DFT results

r2SCAN molecular dynamics gives one impact of a neutral 5 eV Cl atom on bare a-InGaZnO₄ (incident normal to the surface, aimed at a point 0.1 Å from the highest In atom, on a line 1.69 Å from O at the top and 0.10 Å from In 1.2 Å under the top, slab at 0 K, depths below the host's highest atom, with negative values above it) (remark: one trajectory, not a mean; a learned potential made the glass) an instantaneous separation r between the projectile and its nearest neighbour at 1.3 fs of 3.39 angstrom, an instantaneous separation r between the projectile and its nearest neighbour at 13.1 fs of 2.84 angstrom, an instantaneous separation r between the projectile and its nearest neighbour at 24.6 fs of 2.35 angstrom, an instantaneous separation r between the projectile and its nearest neighbour at 36.4 fs of 2.04 angstrom, an instantaneous separation r between the projectile and its nearest neighbour at 47.5 fs of 1.88 angstrom and an instantaneous separation r between the projectile and its nearest neighbour at 64.3 fs of 2.44 angstrom.

r2SCAN molecular dynamics gives one impact of a neutral 15 eV Ar atom on bromine-terminated silicon (100) in the 2×1 reconstruction (one Br at each end of every dimer) (0° incidence, aimed 0.1 Å from the midpoint of the widest opening between the uppermost atoms, line of flight 1.90 Å from a Si atom lying 1.2 Å beneath the top and 0.15 Å from another Si atom lying 2.5 Å beneath the top, T_slab = 0 K, depths below the topmost host atom (negative above)) (remark: one trajectory, not a mean) an instantaneous separation r between the projectile and its nearest neighbour at 781.5 fs of 4.24 angstrom.

r2SCAN molecular dynamics gives one impact of a neutral 50 eV Ar atom on Si₀.₅Ge₀.₅(100)-(2×1):Cl surface with one Cl bonded to each dimer atom (55° from the surface normal, b = 1.64 Å from Cl (2.0 Å above the top) and b = 1.44 Å from Cl (1.9 Å above the top), T_slab = 0 K, depth below the uppermost host atom, negative above) (remark: one trajectory, not a mean) an instantaneous separation r between the projectile and its nearest neighbour at 0.8 fs of 3.69 angstrom, an instantaneous separation r between the projectile and its nearest neighbour at 5 fs of 3.12 angstrom, an instantaneous separation r between the projectile and its nearest neighbour at 9.2 fs of 2.59 angstrom, an instantaneous separation r between the projectile and its nearest neighbour at 13.4 fs of 2.15 angstrom, an instantaneous separation r between the projectile and its nearest neighbour at 17.8 fs of 1.88 angstrom and an instantaneous separation r between the projectile and its nearest neighbour at 22.3 fs of 1.93 angstrom.

r2SCAN molecular dynamics predicts that one impact of a neutral 5 eV H atom on CH₃-functionalized amorphous SiO₂ (4.1 Si-CH₃ per nm²) (θi = 0°, aimed at a spot 0.1 Å from the highest-lying Si atom, trajectory line 1.28 Å from H lying 1.7 Å above the top and 1.40 Å from C lying 0.8 Å above the top, T = 0 K, depth counted down from the host's highest atom, negative above it) (remark: one trajectory, not a mean; a learned potential made the glass) has an instantaneous separation r between the projectile and its nearest neighbour at 13.6 fs of 1.17 angstrom, an instantaneous separation r between the projectile and its nearest neighbour at 14.1 fs of 1.20 angstrom, an instantaneous separation r between the projectile and its nearest neighbour at 16.9 fs of 1.68 angstrom, an instantaneous separation r between the projectile and its nearest neighbour at 19.2 fs of 2.12 angstrom and an instantaneous separation r between the projectile and its nearest neighbour at 21.4 fs of 2.65 angstrom.

r2SCAN molecular dynamics predicts that one impact of a neutral 25 eV Ne atom on reconstructed β-Si₃N₄(0001) without any termination (normal impact, 0.1 Å off the highest Si site, straight-line path 0.10 Å from an Si 0.6 Å beneath the top and 1.66 Å from an N at the top, slab temperature 0 K, depth zero at the host's top atom, positive beneath and negative above it) (remark: one trajectory, not a mean) has an instantaneous separation r between the projectile and its nearest neighbour at 0.8 fs of 3.15 angstrom, an instantaneous separation r between the projectile and its nearest neighbour at 5 fs of 2.62 angstrom, an instantaneous separation r between the projectile and its nearest neighbour at 9.3 fs of 1.99 angstrom, an instantaneous separation r between the projectile and its nearest neighbour at 13.5 fs of 1.39 angstrom, an instantaneous separation r between the projectile and its nearest neighbour at 17.2 fs of 1.13 angstrom and an instantaneous separation r between the projectile and its nearest neighbour at 25.2 fs of 1.92 angstrom.

r2SCAN molecular dynamics gives one impact of a neutral 25 eV He atom on clean W(100) surface (incidence ⊥ surface, top-layer W 0.93 Å off the incident axis, another W 1.44 Å off it at depth 1.5 Å, slab T = 0 K, depth from the top host atom (+ below, − above)) (remark: one trajectory, not a mean) an instantaneous separation r between the projectile and its nearest neighbour at 12.5 fs of 1.68 angstrom, an instantaneous separation r between the projectile and its nearest neighbour at 14.6 fs of 1.47 angstrom, an instantaneous separation r between the projectile and its nearest neighbour at 22 fs of 1.04 angstrom, an instantaneous separation r between the projectile and its nearest neighbour at 55.8 fs of 1.54 angstrom, an instantaneous separation r between the projectile and its nearest neighbour at 112.9 fs of 1.63 angstrom and an instantaneous separation r between the projectile and its nearest neighbour at 186.1 fs of 1.72 angstrom.

r2SCAN molecular dynamics gives one impact of a neutral 50 eV Ar atom on chlorinated monoclinic HfO₂(1̄11) with 2.3 terminal Cl per nm² and 6.9 bridging Cl per nm² (θ = 0° from the surface normal, impact parameter b = 0.48 Å (Cl, height 1.1 Å) and 1.72 Å (Hf, depth 0.6 Å), T_slab = 0 K, depth = 0 at the topmost host atom, negative above) (remark: one trajectory, not a mean) an instantaneous separation r between the projectile and its nearest neighbour at 0.8 fs of 3.69 angstrom, an instantaneous separation r between the projectile and its nearest neighbour at 5 fs of 3.05 angstrom, an instantaneous separation r between the projectile and its nearest neighbour at 9.2 fs of 2.41 angstrom, an instantaneous separation r between the projectile and its nearest neighbour at 13.5 fs of 1.81 angstrom, an instantaneous separation r between the projectile and its nearest neighbour at 18.6 fs of 1.41 angstrom and an instantaneous separation r between the projectile and its nearest neighbour at 27.7 fs of 2.20 angstrom.

r2SCAN molecular dynamics predicts that one impact of a neutral 25 eV Ar atom on substrate-free single-layer h-BN (normal incidence, aimed 0.1 Å from the highest B atom, on a line passing 0.10 Å from an B at the top and 1.38 Å from an N at the top, slab at 0 K, depths below the host's highest atom, negative above it) (remark: one trajectory, not a mean) has an instantaneous separation r between the projectile and its nearest neighbour at 72.9 fs of 3.22 angstrom and an instantaneous separation r between the projectile and its nearest neighbour at 107.4 fs of 2.84 angstrom.